Simulation summary

r²SCAN+rVV10 predicts that monoclinic HfO₂, space group P21/c, anion-doped with nitrogen (9.38% of anion sites) and containing 4.69% compensating oxygen vacancies (σ = 0, Hf₃₂O₅₅N₆ supercell) has a Hf effective coordination number of 6.5, a d_mean(Hf), bond length of 2.126 Å, an O effective coordination number of 3.4, a d_mean(O), bond length of 2.127 Å, a N effective coordination number of 3.8 and a d_mean(N), bond length of 2.132 Å.
r²SCAN+rVV10 predicts that monoclinic (P21/c) Hf0.5Zr0.5O2 (clamped to the polar phase's (101) plane at -3% biaxial strain, in its own lowest orientation, one quasi-random Hf16Zr16O64 cell) (remark: the monoclinic phase is strongly distorted) has a Hf effective coordination number of 6.3, a d_mean(Hf), bond length of 2.106 Å, a Zr effective coordination number of 6.3, a d_mean(Zr), bond length of 2.120 Å, an O effective coordination number of 3.2 and a d_mean(O), bond length of 2.117 Å.
r²SCAN+rVV10 gives Pca2₁ Hf₀.₅Zr₀.₅O₂:N (6.25% anion-site substitution, 3.12% of O sites vacant for charge compensation) (stress-free, Hf₁₆Zr₁₆O₅₈N₄ SQS supercell, one configuration) a Hf effective coordination number of 6.5, a d_mean(Hf), bond length of 2.127 Å, a Zr effective coordination number of 6.6, a d_mean(Zr), bond length of 2.152 Å, a N effective coordination number of 3.7 and a d_mean(N), bond length of 2.168 Å.
r²SCAN+rVV10 gives HfO₂ (monoclinic, P21/c) (epitaxial constraint: polar phase (011), biaxial strain +3%, orientation chosen by lowest energy for this phase) a Hf effective coordination number of 6.8, a d_mean(Hf), bond length of 2.130 Å, an O effective coordination number of 3.4 and a d_mean(O), bond length of 2.127 Å.